DFT results

According to r²SCAN+rVV10, BaLuYSn₂Se [Amm2] has a mean atomic volume of 29.0 Å3/atom. According to DFT-r2SCAN, Ag₅AlS₄ [I4̄] has a net magnetic moment μ of 0.00 Bohr magnetons per atom. According to r²SCANh, Bi₃Ge₅BPoO₁₈ [P1] has a calculated energy band gap of 4.08 eV. At the DFT-r2SCAN level, W₂Co [P4₂/mnm] shows a net magnetic moment μ of 0.54 Bohr magnetons per atom. At the DFT-r2SCAN level, Ru3GaGe2 [P212121] shows a volumetric mass density of 10.15 g/cm3, an energy relative to competing phases of 10 meV/atom, a cohesion energy of 5.20 eV/atom and a DOS(E_F) of 0.45 per eV per atom. According to r²SCAN+rVV10, B₂TeF₆ [C2] has a mean atomic volume of 15.4 Å3/atom. At the r²SCAN+U level, Ba₄CaLaFe₆O₁₆ [P1] shows a formation energy of -2.38 eV/atom. At the DFT-r2SCAN level, the (010) face of MnFe₂Sn₃ [Cmmm] shows a γ_surf of 1.03 J/m2. At the DFT-PBEsol level, Co3Ge [P-6m2] shows a mean atomic volume of 11.4 Å3/atom. According to r²SCAN+rVV10, CdTa₂F₁₂ [P1̄] has a mean atomic volume of 14.1 Å3/atom. At the DFT-r2SCAN level, the (102) face of ThCuAsO [P4/nmm] (remark: on (102), nearest to O and Th) shows an adsorption energy ΔE_ads of H₂ dissociated into neighboring fragments, calculated with r2SCAN of 0.26 eV. At the DFT-r2SCAN level, Sc₄SiTe₄ [I4/m] shows a bulk elastic modulus of 41 GPa.